Calculated properties

- Ni-Al compound Ni3Al4 (space group R-3m, No. 166): DFT (r2SCAN) volume per atom 14 Å^3/atom
- lithium manganese oxide (LiMnO4) (space group Cmcm, No. 63): hybrid DFT (HSE06) onset of the high-absorption region (α ≥ 10/μm) 3.168 eV, R at 589 nm 15.72 %, index of refraction n for 589 nm light 2.314, extinction coefficient at 589 nm 0.000, index of refraction n for 193 nm light 1.467, extinction coefficient at 193 nm 1.235
- LaAu (space group P63/mmc): r2SCAN+rVV10 electronic density of states near the Fermi level (within about 0.2 eV) 1.023 states/eV per atom, mean Fermi speed 2.596 10⁵ m/s
- CuZrP2 (space group P4/nmm): mBEEF volume per atom 15 Å^3/atom
- monoclinic Y2O3 (space group C2/m), +4.5% biaxial strain in the (010) plane: GW (G₀W₀@HSE06) calculated minimum direct energy gap 5.946 eV; vs experiment: unstrained Y2O3 (cubic, Ia-3): band gap 5.6 eV
- Co-Cu compound CoCu3 (space group Pm-3m, No. 221): hybrid DFT (HSE06) net magnetic moment μ 0.5 μB per atom
- NaLiRaSnTe4 (space group I-4, No. 82): DFT (r2SCAN) calculated bandgap energy 1.2 eV
- scandium ruthenium selenide (Sc6RuSe2) (space group P-62m, No. 189): MACE-MPA-0 (machine-learned potential) (remark: without LO-TO splitting) ω_max(Γ) 236 cm⁻¹
- Pt2TaS6 (space group C2/m): r2SCAN-L electronic density of states near the Fermi level (within about 0.2 eV) 0.604 states/eV per atom
- Co3PO7 (space group R3m, No. 160): DFT (r2SCAN) (remark: not the ground state; doubtful: the average over energy may be far from the value at the Fermi level itself, and can even change the other way) electronic density of states near the Fermi level (within about 0.4 eV) 0.529 states/eV per atom
- yttrium nickel tantalum oxide (YNi2TaO6) (space group R3, No. 146): hybrid DFT (HSE06) heat of formation -2.6 eV/atom
- Ge6H18F2N2Pd (space group C2/m, No. 12): r2SCAN+rVV10+SOC volume per atom 12 Å^3/atom
- zirconium iron carbide (ZrFeC2) (space group P4/nmm, No. 129): DFT-PBEsol (remark: without LO-TO splitting) ω_max(Γ) 1048 cm⁻¹
- Cu2In2O2SSe (space group P4mm, No. 99): HSE06+D3(BJ) (remark: doubtful: it includes the strain energy of another functional's geometry) heat of formation -0.8 eV/atom
- indium silicide (In2Si) (space group Fm-3m, No. 225): DFT-PBEsol (remark: doubtful) electronic density of states near the Fermi level (within about 0.2 eV) 0.212 states/eV per atom
- Sr-Ni-Sn compound SrNi2Sn2 (space group I4/mmm, No. 139): RPA@r2SCAN heat of formation -0.4 eV/atom
- Zr3TeS5 (space group P31m, No. 157): PET-OMAD-S+D3(BJ) (machine-learned potential) volume per atom 22 Å^3/atom
- Tl2ZnF4 (space group I4/mmm), +1% biaxial strain in the (001) plane: hybrid DFT (HSE06) calculated bandgap energy 4.9 eV
- LiAgBa2Te2F2 (space group P-4m2, No. 115): DFT-PBEsol Debye temperature from elastic wave velocities 224.7 K
- Pt-Ag compound PtAg3 (space group P63/mmc, No. 194), relaxed from Cmcm: WC (remark: doubtful: it includes the strain energy of another functional's geometry) relative total energy (I4/mmm phase taken as zero) 158.8 meV/atom
- SiO2 (space group P21), +1.5% shear strain between [100] and [010]: DFT (LDA) electron effective mass 0.67 m₀; vs experiment: SiO2 (amorphous): electron mass 0.5 m_e (film, tunnelling effective mass, thermally grown thin oxide, Fowler-Nordheim tunnelling)
- Hg3Zn3SSe5 (space group P3m1, No. 156), +3.6% (0001) biaxial strain: DFT (r2SCAN) volume per atom 27 Å^3/atom
- Ta-Co compound TaCo2 (space group I41/amd, No. 141): DFT (r2SCAN) electronic density of states near the Fermi level (within about 0.4 eV) 0.577 states/eV per atom
- Mn-Fe-Pt compound Mn2FePt9 (space group P-3m1, No. 164): hybrid DFT (HSE06) heat of formation -0.6 eV/atom
- W2MoS2Se2Te2 (space group P3m1, No. 156), -3% (0001) biaxial strain: r2SCAN+D3(BJ) volume per atom 21 Å^3/atom
- niobium tungsten zirconium sulfide (NbWZr2S8) (space group P3m1, No. 156), under 1.5 GPa: r2SCAN+D3(BJ) volume per atom 20 Å^3/atom
- Au2CdGeS4 (space group Pmn21, No. 31): PET-OMat-S (machine-learned potential) (remark: without LO-TO splitting) ω_max(Γ) 359 cm⁻¹
- Mn-Fe-Pt compound MnFe4Pt3 (space group Pm, No. 6): DFT-PBEsol volume per atom 13 Å^3/atom
- VPt2Se3Te3 (space group Cm, No. 8): DFT (LDA) (remark: doubtful: it includes the strain energy of another functional's geometry) heat of formation -0.3 eV/atom
- Ti-Ir compound Ti2Ir7 (space group Fmmm, No. 69): r2SCAN+rVV10 electronic density of states near the Fermi level (within about 0.2 eV) 0.947 states/eV per atom
- HfTaTeSSe2 (space group Pm, No. 6), +1.2% (001) biaxial strain: hybrid DFT (HSE06) electronic density of states near the Fermi level (within about 0.4 eV) 0.376 states/eV per atom
- vanadium tungsten silicide (VW2Si6) (space group Immm, No. 71), under 4 GPa: rev-vdW-DF2 volume per atom 13 Å^3/atom